The coherent twin interface on the (111) plane in boron arsenide (F4̄3m) (a rotation twin, under 2% compressive biaxial strain in the plane) was studied in LDA on r2SCAN geometries (remark: not checked against measurements), where its planar fault energy equals -25.6 mJ/m².
Within RPBE on rescaled rev-vdW-DF2 geometries, substitutional W at the Si site 2.6 Å below the Si-terminated (011) surface of MnP-type RhSi (axes b < a < c) (remark: the same calculation in rev-vdW-DF2 missed its lab check on pure metals; a whole plane shifted sideways, so it may depend on the slab's size) is found to have a W_Si defect formation energy with chemical potentials from solid W and solid Si of 2.73 eV.